Simulation summary

[GGA-PBEsol] Cu2Co (P-3m1, trigonal): density of states within about 0.4 eV of the Fermi energy = 0.794 states/eV per atom, spin polarisation in the vicinity of the Fermi level = -51.04 %, highest Gamma-point phonon wavenumber of the calculated cell = 282.8 cm^-1, maximum atom-resolved spin moment = 1.515 Bohr magnetons
[r2SCAN+rVV10] HfAg5 (P4/mmm): density of states within about 0.4 eV of the Fermi energy = 0.486 states/eV per atom
[r²SCAN] In4Sc3Lu (I4/mmm, tetragonal): density of states within about 0.4 eV of the Fermi energy = 0.762 states/eV per atom, highest Gamma-point phonon wavenumber of the calculated cell = 235.5 cm^-1, mixing energy relative to ScIn and LuIn in the P4/mmm structure = 6.297 meV atom⁻¹
[GGA-PBEsol] ordered Hf0.5Ti0.5B2 (P6/mmm, hexagonal), periodic 2/2 multilayer (remark: doubtful: the average over energy may be far from the value at the Fermi level itself, and can even change the other way): density of states within about 0.4 eV of the Fermi energy = 0.117 states/eV per atom